Calculated properties

Compound	Case	Theory	Remark	Result
an O vacancy in amorphous In-Ga-Sn-Zn oxide (In:Ga:Sn:Zn = 2:1:1:2)	mean over 3 sites with 2 In + 1 Ga + 1 Zn around the O site, Fermi level at the conduction band minimum, against ½O2	DFT-HSE06	a learned potential made the glass; not checked against measurements; some of its traps are shallow in r2SCAN, and may ionise in a larger cell	E^f (q = 0) 3.66 eV
CH2OH/Ir(211) with 1.6 acac nm⁻² preadsorbed	1.82 nm² cell, acac: acetylacetonate	rev-vdW-DF2	this method missed its lab check on clean surfaces; the layer has a lower arrangement that the search missed; the search may have missed a lower arrangement of the layer	ΔE_form with CH4, H2O and H2 gases as the energy reference 0.28 eV